Relaxed structures from a DFT study of interstitial H near the interface of SiO2 on the polar faces of 4H-SiC (model 3)

They can include metastable forms and reference structures, such as a clean host or a free molecule. Learned potentials proposed many of the starting structures, and made any amorphous part.

A periodic cell (C182H17O124Si238, charge -1), relaxed in HSE06:
561
Lattice="10.6704 11.089 0 -11.524 11.089 0 -0.2774 0.1456 26.3739" pbc="T T T"
C 4.098 4.497 0.613
C 3.251 7.493 0.559
C 2.329 10.485 0.609
C 3.684 15.594 0.615
C 2.835 18.591 0.592
C -0.988 3.018 0.742
C -5.596 9.656 0.681
C 5.468 9.653 0.673
C -3.521 11.89 0.723
C 7.586 11.88 0.679
C -6.517 12.623 0.72
C 4.584 12.636 0.704
C -4.41 14.853 0.697
C 6.695 14.859 0.684
C 0.712 16.315 0.743
C 0.02 0.058 0.759
C 1.936 2.191 0.761
C 1.126 5.233 0.752
C -1.829 5.973 0.811
C -4.803 6.714 0.777
C 6.289 6.713 0.771
C 0.269 8.194 0.783
C 8.487 8.987 0.821
C -8.702 10.42 0.842
C 1.56 13.274 0.753
C -1.42 14.093 0.757
C -2.248 17.059 0.803
C -0.112 19.267 0.802
C -2.629 8.962 0.873
C -0.526 11.144 0.893
Si 1.974 8.745 1.233
Si 4.093 10.905 1.216
Si 0.705 3.509 1.346
Si -2.268 4.25 1.335
Si 2.84 5.754 1.261
Si 4.983 7.947 1.298
Si -6.097 7.954 1.306
Si -6.921 10.889 1.286
Si -1.776 12.336 1.344
Si 9.326 12.358 1.284
Si -4.807 13.116 1.334
Si 6.288 13.122 1.313
Si -7.831 13.844 1.252
Si 3.276 13.854 1.279
Si 0.291 14.569 1.306
Si -2.688 15.326 1.335
Si -5.695 16.072 1.313
Si 5.405 16.077 1.31
Si 2.423 16.838 1.264
Si -0.134 6.481 1.37
Si -3.093 7.207 1.383
Si -0.919 9.492 1.448
Si -3.938 10.192 1.396
Si 7.142 10.188 1.369
Si -0.548 17.544 1.372
Si -3.516 18.296 1.354
Si 1.586 19.756 1.38
Si -1.316 20.539 1.415
Si 1.074 11.61 1.5
Si -9.916 11.641 1.631
C 0.73 3.505 3.236
C -2.258 4.241 3.227
C 2.866 5.742 3.17
C -6.103 7.949 3.205
C 4.987 7.949 3.19
C 2.017 8.7 3.174
C 7.145 10.168 3.238
C -6.945 10.893 3.205
C 4.141 10.899 3.155
C 9.287 12.368 3.205
C -4.82 13.12 3.223
C 6.287 13.118 3.201
C -7.822 13.858 3.176
C 3.294 13.866 3.188
C 0.313 14.586 3.214
C -2.689 15.333 3.229
C -5.684 16.075 3.201
C 5.419 16.074 3.202
C 2.444 16.828 3.178
C -3.526 18.312 3.236
C -0.118 6.469 3.253
C -3.103 7.213 3.261
C -0.955 9.412 3.332
C -3.953 10.169 3.267
C 1.179 11.638 3.348
C -1.84 12.391 3.267
C -0.539 17.551 3.255
C 1.598 19.761 3.266
C -1.364 20.519 3.289
C -9.926 11.637 3.42
Si 2.44 4.014 3.826
Si -3.538 5.478 3.848
Si 4.564 6.225 3.824
Si 1.594 6.979 3.829
Si 6.7 8.438 3.842
Si 3.709 9.187 3.819
Si 5.842 11.392 3.824
Si 7.997 13.602 3.838
Si -6.107 14.351 3.827
Si 4.998 14.351 3.827
Si 2.016 15.094 3.823
Si -3.964 16.57 3.839
Si 4.143 17.31 3.831
Si 0.295 1.8 3.908
Si -0.546 4.747 3.861
Si -1.391 7.701 3.898
Si -4.39 8.439 3.862
Si -7.368 9.175 3.864
Si 0.747 9.909 3.908
Si -2.234 10.662 3.893
Si 8.86 10.656 3.87
Si -5.239 11.394 3.86
Si -8.194 12.142 3.889
Si 2.883 12.138 3.853
Si -0.125 12.872 3.884
Si -3.108 13.61 3.866
Si -0.969 15.819 3.852
Si 1.17 18.036 3.869
Si -1.813 18.787 3.879
Si 0.325 20.979 3.947
C 2.449 4.009 5.731
C -3.532 5.476 5.743
C 4.574 6.223 5.722
C 1.601 6.968 5.738
C 6.707 8.433 5.736
C 3.723 9.181 5.729
C 5.857 11.387 5.726
C 8 13.603 5.736
C -6.097 14.352 5.726
C 5.008 14.35 5.724
C 2.024 15.096 5.729
C -3.96 16.571 5.736
C 4.149 17.31 5.73
C 0.309 1.792 5.788
C -0.535 4.745 5.755
C -1.392 7.692 5.787
C -4.389 8.431 5.755
C -7.369 9.178 5.761
C 0.753 9.908 5.799
C -2.244 10.652 5.784
C 8.856 10.65 5.762
C -5.237 11.389 5.753
C -8.206 12.139 5.776
C 2.89 12.138 5.754
C -0.112 12.879 5.777
C -3.108 13.614 5.76
C -0.962 15.829 5.751
C 1.174 18.044 5.763
C -1.816 18.787 5.769
C 0.323 20.994 5.82
Si 6.285 13.112 6.342
Si -5.671 16.08 6.344
Si 5.428 16.075 6.349
Si 0.747 3.52 6.381
Si -2.243 4.246 6.354
Si 2.873 5.734 6.359
Si -0.101 6.472 6.38
Si -3.1 7.202 6.373
Si -6.094 7.939 6.373
Si 4.997 7.945 6.354
Si 2.029 8.681 6.389
Si -0.96 9.419 6.403
Si -3.951 10.153 6.377
Si 7.14 10.154 6.358
Si -6.936 10.898 6.386
Si 4.155 10.899 6.362
Si -9.923 11.646 6.403
Si 1.176 11.645 6.387
Si -1.819 12.38 6.378
Si 9.275 12.376 6.38
Si -4.815 13.118 6.358
Si -7.795 13.87 6.367
Si 3.303 13.863 6.355
Si 0.322 14.602 6.375
Si -2.671 15.339 6.358
Si 2.451 16.812 6.37
Si -0.532 17.554 6.382
Si -3.529 18.295 6.361
Si 1.605 19.761 6.408
Si -1.392 20.507 6.408
C -2.23 4.249 8.237
C 5.001 7.938 8.247
C 7.149 10.143 8.249
C -4.812 13.11 8.239
C 6.288 13.107 8.226
C -7.798 13.864 8.25
C 3.3 13.862 8.242
C -2.657 15.344 8.24
C -5.668 16.078 8.232
C 5.429 16.077 8.236
C -3.517 18.296 8.246
C 0.757 3.515 8.272
C 2.875 5.729 8.255
C -0.091 6.477 8.274
C -3.09 7.204 8.256
C -6.094 7.936 8.263
C 2.03 8.678 8.286
C -0.955 9.422 8.3
C -3.948 10.142 8.265
C -6.941 10.894 8.268
C 4.155 10.892 8.251
C -9.924 11.645 8.298
C 1.173 11.645 8.289
C -1.812 12.374 8.258
C 9.284 12.37 8.255
C 0.329 14.605 8.269
C 2.45 16.815 8.263
C -0.522 17.567 8.274
C 1.603 19.766 8.299
C -1.385 20.511 8.299
Si -4.372 14.846 8.83
Si 6.724 14.842 8.827
Si 2.036 2.285 8.915
Si -0.955 3.004 8.868
Si 4.146 4.493 8.878
Si 1.177 5.242 8.906
Si -1.799 5.982 8.874
Si -4.794 6.714 8.866
Si 6.301 6.717 8.856
Si 3.3 7.442 8.91
Si 0.327 8.199 8.937
Si -2.656 8.918 8.917
Si 8.437 8.918 8.911
Si -5.657 9.659 8.886
Si 5.437 9.66 8.871
Si -8.643 10.404 8.917
Si 2.452 10.404 8.905
Si -0.538 11.149 8.922
Si 10.558 11.148 8.926
Si -3.519 11.874 8.859
Si 7.576 11.872 8.853
Si -6.527 12.628 8.871
Si 4.57 12.625 8.859
Si 1.608 13.372 8.908
Si -1.381 14.095 8.869
Si 3.719 15.577 8.88
Si 0.749 16.329 8.905
Si -2.229 17.072 8.874
Si 2.875 18.528 8.919
Si -0.102 19.286 8.94
C -0.949 2.992 10.747
C -3.937 3.754 10.69
C -4.781 6.716 10.742
C -3.522 11.859 10.732
C 7.575 11.858 10.725
C 4.564 12.622 10.745
C -1.376 14.083 10.748
C -4.362 14.845 10.693
C -5.208 17.806 10.734
C -0.115 0.067 10.837
C 4.143 4.491 10.772
C 1.176 5.243 10.807
C -1.777 5.985 10.759
C 3.296 7.434 10.823
C -2.643 8.906 10.832
C 5.44 9.649 10.759
C -5.656 9.651 10.771
C -8.64 10.408 10.813
C 2.453 10.406 10.803
C -0.542 11.156 10.835
C -6.533 12.626 10.755
C -9.48 13.379 10.823
C 1.616 13.379 10.819
C 3.715 15.578 10.774
C 0.748 16.333 10.806
C -2.205 17.076 10.758
C 2.87 18.523 10.83
C -3.069 19.995 10.825
C 0.337 8.211 10.859
C -0.09 19.301 10.861
Si -2.217 4.248 11.298
Si -5.225 4.986 11.292
Si -4.803 13.112 11.274
Si 6.292 13.109 11.268
Si -2.643 15.339 11.299
Si -5.651 16.077 11.29
Si 0.738 3.517 11.402
Si -3.074 7.159 11.427
Si -6.074 7.92 11.384
Si 5.021 7.918 11.378
Si -3.943 10.141 11.384
Si 7.152 10.138 11.373
Si -6.923 10.895 11.393
Si 4.17 10.891 11.38
Si -9.917 11.65 11.433
Si 1.178 11.65 11.427
Si -1.858 12.384 11.419
Si 9.238 12.383 11.417
Si 0.311 14.607 11.402
Si -3.501 18.249 11.422
Si 2.872 5.704 11.467
Si -0.085 6.481 11.455
Si -9.047 8.699 11.488
Si 2.049 8.698 11.485
Si -0.947 9.44 11.506
Si -7.764 13.871 11.461
Si 3.332 13.868 11.457
Si 2.444 16.792 11.467
Si -0.513 17.57 11.455
Si -1.375 20.529 11.506
C -2.186 4.259 13.12
C -5.239 4.99 13.106
C -4.805 13.09 13.083
C 6.29 13.087 13.078
C -2.609 15.35 13.121
C -5.663 16.079 13.103
C 7.143 10.111 13.247
C 0.711 3.522 13.283
C -6.064 7.885 13.258
C 5.031 7.879 13.254
C -3.952 10.115 13.261
C -6.895 10.891 13.281
C 4.194 10.883 13.267
C -9.912 11.684 13.316
C 1.182 11.683 13.311
C -1.911 12.396 13.347
C 9.184 12.395 13.344
C 0.285 14.615 13.283
C -3.492 18.198 13.345
C 2.87 5.678 13.429
C -0.055 6.493 13.377
C -3.066 7.108 13.352
C -9.009 8.729 13.424
C 2.086 8.725 13.425
C -7.724 13.878 13.441
C 3.371 13.874 13.438
C 2.441 16.77 13.428
C -0.484 17.584 13.376
C -0.937 9.465 13.467
C -1.363 20.555 13.468
Si 0.241 1.799 13.829
Si -2.815 2.659 13.84
Si -4.35 8.354 13.832
Si 6.745 8.352 13.822
Si -5.184 11.433 13.784
Si 5.902 11.424 13.759
Si -0.185 12.892 13.829
Si -3.238 13.751 13.843
Si 4.21 17.231 13.85
Si -0.579 4.766 13.877
Si -3.559 5.267 13.861
Si 4.64 6.135 13.855
Si -8.157 12.121 13.912
Si 2.937 12.116 13.905
Si -5.869 14.397 13.871
Si 5.224 14.393 13.869
Si -1.006 15.858 13.881
Si -3.983 16.358 13.859
Si 2.391 3.916 14.029
Si 1.659 6.997 14.032
Si -1.378 7.688 14.001
Si -7.232 9.167 13.958
Si 3.863 9.16 13.956
Si -2.312 10.665 13.99
Si 8.78 10.663 13.981
Si 1.965 15.007 14.027
Si 1.229 18.092 14.028
Si -1.807 18.778 13.999
Si -10.282 10 14.062
Si 0.811 9.999 14.056
C -3.933 3.733 15.082
C -4.355 14.827 15.084
O 0.097 1.861 15.441
O 6.722 8.242 15.446
O 6.034 11.641 15.376
O -5.018 11.678 15.399
O -0.334 12.966 15.44
O -0.873 4.839 15.509
O -6.232 5.939 15.46
O 4.877 5.907 15.464
H -1.397 7.659 15.484
O -4.377 8.249 15.456
O -8.093 11.947 15.535
O 2.998 11.934 15.528
O -1.307 15.936 15.516
H -1.831 18.748 15.481
O -6.85 9.147 15.587
O 4.244 9.125 15.587
O -2.613 10.671 15.627
O 8.464 10.666 15.615
O 2.05 3.631 15.661
O 1.801 7.18 15.672
O -10.061 10.25 15.708
O 1.015 10.253 15.701
O 1.627 14.729 15.659
O 1.351 18.292 15.665
H -3.929 3.726 16.167
H -4.35 14.82 16.168
Si 7.119 11.085 16.435
Si 1.017 2.642 16.505
Si -5.527 8.743 16.478
Si 5.569 8.719 16.473
Si -3.945 11.102 16.467
Si 0.59 13.745 16.503
Si -9.107 11.263 16.591
Si 1.971 11.264 16.579
Si -0.559 4.882 17.091
Si 4.761 6.002 17.065
Si -0.994 15.984 17.1
Si 4.301 17.134 17.055
Si 1.908 6.731 17.224
Si 1.455 17.853 17.219
O -4.779 9.947 17.263
O 6.311 9.93 17.256
O -9.815 12.536 17.328
O 1.279 12.544 17.319
O 0.003 3.419 17.495
O 0.637 5.841 17.496
O 3.225 5.851 17.487
O -5.862 7.527 17.488
O 5.258 7.495 17.482
O -3.52 12.228 17.53
O 7.504 12.26 17.453
O -0.415 14.526 17.499
O 0.187 16.963 17.498
O 2.768 16.97 17.473
O 2.718 10.541 17.8
O -8.34 10.554 17.809
O -5.951 15.903 17.79
O 5.091 15.941 17.777
O -1.738 5.501 18.015
O -2.166 16.591 18.044
O 1.865 7.827 18.413
O 1.429 18.948 18.408
Si 7.195 12.737 18.942
Si -3.788 12.695 19.038
O -4.351 14.221 19.039
O 6.621 14.244 18.967
Si -5.674 15.147 19.197
Si 5.316 15.173 19.179
Si -1.443 6.271 19.438
O -0.553 7.641 19.412
Si -8.444 10.527 19.425
Si 2.594 10.537 19.413
O -0.964 18.74 19.43
Si -1.867 17.377 19.46
O -6.924 14.221 19.644
O 4.059 14.251 19.608
Si 0.947 8.202 19.707
O 6.126 11.755 19.671
Si 0.532 19.318 19.719
O -9.874 9.837 19.835
O 1.185 9.811 19.827
O -4.896 11.746 19.751
O 8.586 12.685 19.77
O -7.201 9.591 19.897
O 3.853 9.627 19.897
O -2.413 12.544 19.893
O -2.893 6.685 19.99
O -3.313 17.844 19.983
O -8.344 12.008 20.087
O 2.643 12.03 20.052
O -5.073 5.195 20.311
O -5.433 16.293 20.307
O -0.666 5.179 20.359
O -1.137 16.281 20.413
O -5.183 7.839 20.528
O 5.88 7.858 20.479
Si -4.285 6.523 20.781
Si -7.556 13.247 20.785
Si 3.428 13.272 20.75
Si -4.709 17.661 20.76
Si -6.278 8.915 21.041
Si 4.796 8.935 21.011
O 1.393 7.601 21.155
O 0.969 18.727 21.169
Si 5.867 11.689 21.28
Si -5.142 11.651 21.36
Si 8.64 12.774 21.377
Si -2.325 12.651 21.516
O 4.613 12.627 21.643
O 5.6 10.156 21.727
O -6.379 12.629 21.713
O -8.502 14.129 21.749
O 2.517 14.165 21.728
O -1.649 3.179 21.805
Si -0.702 4.48 21.812
O -5.479 10.127 21.77
O -2.039 14.198 21.826
Si -1.165 15.542 21.852
O -7.255 8.131 22.043
O 3.83 8.137 22.022
O 9.695 11.741 22.013
O 7.184 12.336 21.96
O 2.84 5.681 22.073
O -3.792 12.191 22.066
O 2.384 16.803 22.096
O -3.93 6.31 22.346
Si 2.506 7.253 22.277
O -1.204 11.752 22.253
O -4.381 17.509 22.337
Si 2.07 18.378 22.306
O 0.752 4.104 22.374
O 0.294 15.248 22.443
Si 2.346 4.231 22.599
Si 1.893 15.354 22.622
O -1.392 5.527 22.81
O -1.921 16.533 22.855
O 8.732 9.657 23.282
Si -2.802 5.953 23.436
O -2.111 9.622 23.415
Si -3.291 17.088 23.443
Si 9.488 11.077 23.465
Si -1.326 11.027 23.718
O 2.069 7.564 23.843
O 1.619 18.723 23.858
H 2.982 10.642 23.958
O -11.238 11.047 24.133
O 2.709 4.174 24.19
O 2.637 11.493 24.238
O 2.304 15.295 24.197
O -2.444 7.242 24.309
O -2.815 18.379 24.271
O 0.128 10.873 24.405
Si -3.45 19.824 24.436
O -3.282 4.848 24.484
O -4.588 8.679 24.478
Si -2.968 8.737 24.46
O 8.586 11.949 24.472
O -3.905 16.1 24.529
O 6.47 8.584 24.554
O -2.366 11.879 24.608
O 4.87 15.277 24.615
O -7.085 9.123 24.692
O 3.985 9.064 24.667
O -5.074 11.146 24.704
O 5.986 11.06 24.664
O -4.21 13.549 24.689
O 6.643 13.495 24.682
O -6.278 15.068 24.654
O 4.122 6.343 24.752
O 3.647 17.511 24.777
Si 3.212 7.663 25.045
Si 3.921 4.763 25.12
Si -7.907 7.761 25.059
Si 3.493 15.927 25.122
Si 5.403 9.647 25.211
Si -5.658 9.704 25.194
Si -3.834 12.088 25.246
Si 7.147 12.077 25.204
Si -4.77 14.94 25.224
Si 6.331 14.964 25.205
Si 1.406 11.435 25.31
Si -10.714 11.491 25.585
O 1.352 1.971 25.734
O 1.225 13.036 25.724
O 8.543 9.42 25.812
O -9.368 10.558 25.807
O -2.571 9.366 25.872
H -1.234 3.191 26.019
H 0.792 5.37 26.028
H -6.772 12.754 25.996
H 4.295 12.802 25.979
H -1.686 14.206 26.033
H 0.383 16.471 26.019
H -2.091 6.145 26.097
H 6.043 6.847 26.052
H -5.045 6.868 26.056
H -0.1 8.373 26.064
H -2.493 17.217 26.088
H -0.388 19.424 26.079
